Calculated properties

Calculations on Hf2RuZn (space group P4/mmm) with r²SCAN yield a density of states N(E) averaged over approximately E_F ± 0.4 eV of 0.390 states/eV per atom.

With r²SCAN, we obtain for Ca2ZnF6 (space group P-3m1) (remark: doubtful) a direction-averaged hole mass m_h (harmonic mean) of 2.338 m_0.

Calculations on Fr2RbBiH5F (space group I4mm) with PET-MAD-S 1.6 (machine-learned potential) (remark: doubtful: the cell and its end members may not have kept one structure) yield an alloy formation enthalpy from the Fm-3m parent compounds Fr2RbBiF6 and Fr2RbBiH6 of -17.09 meV/atom.

With vdW-DF-cx, we obtain for Hf2VS2Se3Te (space group Cm) a magnetic moment of 0.14 μB/atom.

Calculations on SrGa2P2 (space group P6_3/mmc) with r²SCAN yield an enthalpy of formation of -0.78 eV atom⁻¹.

With vdW-DF2, we obtain for KBeP (space group P-6m2) a mean atomic volume of 21.5 Å³/atom.

Calculations on CaScZnGa (space group F-43m) with TPSS yield a density of states N(E) averaged over approximately E_F ± 0.2 eV of 0.521 states/eV per atom and a mean Fermi velocity ⟨v_F⟩ of 4.277 10⁵ m/s.

With r²SCAN, we obtain for Mg2NiO3 (space group Immm) a mean atomic volume of 9.2 Å³/atom.

Calculations on wurtzite AlSb (space group P63mc) with r²SCAN yield a mass per unit volume of 4.191 g/cm^3, a mean nearest-neighbour distance of 2.672 Å, a lattice parameter a of 4.354 Å, a unit-cell edge length c of 7.178 Å and a minimum pair distance r_min around Al sites of 2.672 Å. Measurements on AlSb (cubic, F-43m) find a density of 4.26 g/cm³ (298 K).

With PET-OMAD-S+D3(BJ) (machine-learned potential), we obtain for AsSeCl (space group R3m) a bulk elastic modulus of 34 GPa.

Calculations on Ga3BP4 (space group P-4m2) with MS2 yield a calculated E_g of 1.13 eV.

Calculations on AlIn3S4 (space group Pm-3m) with HSE yield a calculated E_g of 0.00 eV.

With r2SCAN+D3(BJ)-ATM, we obtain for BaMg2ZnGa (space group I4mm) a mean atomic volume of 25.4 Å³/atom.

Calculations on LuTaN2O (space group Pmc21) (on the lattice of LaTaN2O) with HSE (remark: without LO-TO splitting) yield a maximum zone-center phonon frequency (no LO-TO splitting) of 941 cm⁻¹.

With MACE-MPA-0 (machine-learned potential), we obtain for Ba3GeO (space group Pm-3m) (remark: without LO-TO splitting) a maximum zone-center phonon frequency (no LO-TO splitting) of 160 cm⁻¹.

With GGA-PBEsol, we obtain for Y6Ge2Te3Se (space group C2) a mean atomic volume of 26.2 Å³/atom.

Calculations on TiTa2Si2C5 (space group P3m1) with RPA@r2SCAN yield an enthalpy of formation of -0.10 eV atom⁻¹.

Calculations on AgAuTlBiCl6 (space group R3) with AM05 yield a calculated E_g of 2.14 eV.

Calculations on Rb2SeCl6 (space group Fm-3m) with DFT-LDA yield a lowest zone-centre optic mode frequency (negative when imaginary) of 48.68 cm⁻¹, an average ε_∞ of 4.095, a zero-frequency electronic refractive index (directional average) of 2.024 and a n_e − n_o of 0.000.

With MS2, we obtain for InGa2AlP4 (space group P-42m) (-0.5% biaxial strain in the (001) plane) a strain energy per atom of 0.488 meV/atom and an average of the two in-plane principal stresses (tension taken as positive) of -0.648 GPa.

Calculations on CrFeCoGe (space group F-43m) with optB86b-vdW (remark: doubtful) yield a mean atomic volume of 11.7 Å³/atom.

With r²SCAN, we obtain for Nb3CoAl3Ga2 (space group P-62m) a mean atomic volume of 15.4 Å³/atom.

Calculations on Li2Sr2PSb (space group P-6m2) (on the lattice of Li2Sr2PAs) with HSE yield a mean nearest-neighbour distance of 2.765 Å and a mean bond length between the Sb site and its 3 nearest neighbours of 2.552 Å.

Calculations on lanthanum yttrium oxide (LaYO3) (space group P-6m2) with r²SCAN yield a calculated smallest direct gap of 2.609 eV.